With r2SCAN, we obtain for a neutral Ta-on-Ru antisite (next to 4 Nb, 6 Ru and 4 Ta) in Ta2Nb3Ru5 in P2/m (30-atom cell) a mean outward relaxation of the nearest neighbours around the defect of 0.017 angstrom and a maximum atomic displacement in the host lattice of 0.057 angstrom.
Calculations on As_B (q = 0) in Ta₃B₂As in P6₃/mmc, hexagonal (calculated in a cell of 36 atoms) with r2SCAN yield a mean outward relaxation of the nearest neighbours around the defect of 0.189 angstrom and a maximum atomic displacement in the host lattice of 0.252 angstrom.